First-principles data

DFT-HSE06 run on β-Si3N4, point defect Si_i, charge +1, spin 1/2, about S6 symmetry, nucleus: N with 3 Si at 1.73 to 1.74 Å, 3.25 Å from the atom with the most spin, mean of 6 alike finished: ¹⁴N Fermi contact hyperfine constant = 2.35 MHz, axial part b of the ¹⁴N hyperfine interaction (A∥ = a_iso + 2b) = 0.75 MHz, quadrupolar coupling constant CQ for nitrogen-14 = -2.36 MHz, EFG asymmetry (Vxx − Vyy)/Vzz = 0.04, local spin population from Voronoi analysis = 0.021 electrons, local s-channel spin population (PAW-sphere projection) = 0.001 electrons